First-principles data

Formula	Space group	System	Theory	Remark	Result	experimental value
CuNi2IO6	R3	-	DFT-r2SCAN	-	density of states N(E) averaged over approximately EF ± 0.2 eV 0.298 states/eV per atom; electron spin polarization in an energy window around EF -75.39 %; largest atomic spin magnetic moment 1.671 μB	-
Fe7Ni	Cmmm	-	DFT-PBEsol	-	average volume per atom 11 Å3/atom	-
Pd2CuSn	P4/mmm	-	DFT-r2SCAN	-	density of states N(E) averaged over approximately EF ± 0.2 eV 0.397 states/eV per atom; mean magnitude of the group velocity on the Fermi surface 6.992 10⁵ m/s	-
K2SrCdSb2	P-4m2	-	DFT (LDA)	-	average electron effective mass 0.08 m0	-
silicon carbide	P3m1	+0.75% [11-20]/[0001] shear strain	mBJ	-	onset energy of strong light absorption (abs. coeff. 10/μm) 5.571 eV; reflectance at 589 nm 18.64 %; refractive index at a wavelength of 589 nm 2.519; k at 589 nm 0.000; refractive index at a wavelength of 193 nm 3.814; k at 193 nm 0.720	unstrained SiC (6H, P63mc): refractive index 2.58
Mg2Hg2STe3	R3m	-	SevenNet-l3i5 (machine-learned potential)	-	K0 34 GPa	-
fergusonite LaNbO4	C2/c	-	DFT-PBEsol	doubtful: the cell's symmetry or starting geometry may have kept it from a lower structure	average electron effective mass 2.28 m0	-
SrMg5Se6	C2/m	-	vdW-DF2	doubtful: it includes the strain energy of another functional's geometry	formation energy -1.5 eV/atom	-